DFT results

formula & space group & method & result & experiment \\
\hline
rhombohedral InSiSe₃ & R3̄ & r²SCAN+rVV10 & bulk elastic modulus 33 GPa & - \\
CdIn2SiN4 & I-42m & DD-r²SCANH with spin-orbit coupling & offset of the lowest direct gap above the band gap computed with DD-r²SCANH 0.47 eV & - \\
arsenopyrite-type FeAsTe & - & DFT (r2SCAN) & calculated density 7.98 g/cm^3; energy relative to competing phases -4 meV atom⁻¹; cohesive energy (E_coh) 3.38 eV atom⁻¹ & density = 7.98 g/cm³ (arsenopyrite type, 298 K, X-ray density) \\
rhombohedral MgZr(SO₄)₃ & R3̄ & r²SCAN+U, scaled to measurement & r2SCAN+U-derived photon energy of Mn(II) emission 2.07 eV & - \\
high-temperature clinoenstatite (MgSiO3) & C2/c & hybrid DFT (HSE06) & computed band gap 6.58 eV & MgSiO3 (enstatite, Pbca): band gap = 8.8 eV (300 K, normal-incidence specular reflectance) \\
Cu16NiGa15Se24S8 & P1 & DFT (r2SCAN) & calculated density 5.32 g/cm^3; energy relative to competing phases 6 meV atom⁻¹; cohesive energy (E_coh) 3.61 eV atom⁻¹; density of states at the Fermi level 0.00 per eV per atom & - \\
monoclinic Nb₅Se₂S₂ & C2/m & r²SCAN+rVV10 & elongation of the equilibrium crystal habit 1.36; ECS flatness 1.04; dominant facet family's share of the equilibrium crystal shape (ECS) area 21 %; average surface energy γ_avg of the Wulff particle 1.20 J m⁻²; formation energy of a 5 nm nanoparticle -0.763 eV atom⁻¹; sphericity of the Wulff shape 0.91 & - \\
(202̄1)-oriented trigonal LiMgPt₂Al₂ surface & P3̄m1 & DFT (r2SCAN) & work function 3.50 eV & - \\